Simulation summary

| compound | symmetry | case | functional | remark | result |
|---|---|---|---|---|---|
| orthorhombic TiSn2(010) slab | Fddd, No. 70 | 7.3 Å slab | HSE06 hybrid DFT | doubtful: it includes the strain energy of another functional's geometry | surface energy per unit area 1.02 J/m^2 |
| orthorhombic SrCaAg4Al4 | Imma, No. 74 | - | HSE06 hybrid DFT | - | E_f -0.22 eV atom⁻¹ |
| tetragonal AuCuIn(110) slab | I4mm, No. 107 | 9.6 Å slab | DFT-LDA | doubtful | density of states within about 0.2 eV of the Fermi energy 0.319 states/eV per atom |
| cubic VMo | Fd-3m, No. 227 | neutral vanadium vacancy (Vac_V), supercell size: 32 atoms, chemical potential limit: V-rich | r2SCAN meta-GGA | - | E_form 3.52 eV |
| cubic Ir2Si | Fm-3m, No. 225 | - | GGA-PBEsol | - | volume per atom 14.6 A^3/atom |
| B2 caesium hydride(110) slab | - | 13.1 Å slab | GGA-PBEsol | - | valence band maximum below the vacuum level 2.81 eV |
| cubic Nb3Ru | Fm-3m, No. 225 | Hf incorporated on the Nb sublattice (Hf_Nb) (next to 8 Nb), sublattice concentration 1/24 | r²SCAN+D3(BJ)-ATM | - | energy of substitution 0.63 eV |
| trigonal La3GeS2 | P-3m1, No. 164 | Bi incorporated on the Ge sublattice (Bi_Ge), sublattice concentration 1/4 | optPBE-vdW | - | energy of substitution -0.09 eV |
| rhombohedral CdAlAsSe | R3m, No. 160 | Sn incorporated on the Al sublattice (Sn_Al), sublattice concentration 1/7 | PET-OMat-S+D3(BJ) (machine-learned potential) | - | energy of substitution 1.30 eV |
| B4PAs2Sb | R3m | - | r2SCAN meta-GGA | - | conduction-band effective mass 0.30 m₀ |
| orthorhombic Zr2Ti2SiGe3Te4 | Fmm2, No. 42 | - | HSE06 hybrid DFT | - | theoretical bandgap energy 0.00 eV |
| orthorhombic ScAsSe(001) slab | Pnma, No. 62 | 13.6 Å slab | r²SCAN+D3(BJ)-ATM | - | CBM depth below vacuum 4.51 eV |
| tetragonal Hf2In4Ga | P4/mbm, No. 127 | neutral Ga self-interstitial (Ga_i), supercell of 28 atoms | revTPSS | - | density of states within about 0.4 eV of the Fermi energy 0.403 states/eV per atom |
| W2MoAl3N6 | P3m1 | In substituting for Mo, 1 in 4 | r²SCAN+rVV10 | doubtful: the cells may differ in a second way, such as a distortion that only some of them made, so their differences needn't come from the stated change | density of states within about 0.4 eV of the Fermi energy 0.289 states/eV per atom; DOS spin polarization near E_F -7.00 %; total magnetization of the cell 3.688 μ_B; maximum spin magnetic moment on a single atom 0.407 μ_B |
| orthorhombic Y4BSe2S | Cmmm, No. 65 | - | DFT-LDA | doubtful: it includes the strain energy of another functional's geometry | ΔH_mix relative to Y4BSe3 (Cmmm) and Y4BS3 (Cmmm) 45.65 meV/atom |
| orthorhombic Mg2ZnO3(110) slab | Cmc2_1, No. 36 | 9.8 Å slab | PBEsol+D3(BJ) | - | CBM depth below vacuum 3.42 eV |
| tetragonal IrPt(100) slab | P4/nmm, No. 129 | 6.8 Å slab | HISS+SOC | - | WF 4.86 eV |
| orthorhombic Rb2Ag2HfS4 | C222, No. 21 | Sb incorporated on the Hf sublattice (Sb_Hf), sublattice concentration 1/4 | r²SCAN+D3(BJ)-ATM | doubtful | theoretical largest spacing between adjacent energy levels near the Fermi level 1.294 eV |
| tetragonal Pd3NiS4 | P4_2/m, No. 84 | - | M11 | - | theoretical largest spacing between adjacent energy levels near the Fermi level 5.253 eV; theoretical energy gap between occupied and unoccupied states 5.253 eV |
| cubic Rb2PdH6 | Fm-3m, No. 225 | neutral H vacancy (V_H), supercell of 36 atoms | DD-PBE0 | doubtful | theoretical largest spacing between adjacent energy levels near the Fermi level 3.534 eV |
| La2ZnGa2 | C2/m | - | SG4 | - | density of states within about 0.4 eV of the Fermi energy 0.758 states/eV per atom |
| L12 Pt3In(311) slab | Pm-3m, No. 221 | 3.6 Å slab | SG4 | - | WF 4.67 eV |
| Mg2ZnN2 | C2/m | (100) surface, 4.6 Å film | r²SCAN+D3(BJ)-ATM | - | CBM depth below vacuum 4.04 eV |
| orthorhombic perovskite barium metatitanate | - | Cr incorporated on the Ti sublattice (Cr_Ti), sublattice concentration 1/8 | r2SCAN meta-GGA | - | total magnetization of the cell 2 μ_B; maximum spin magnetic moment on a single atom 1.716 μ_B |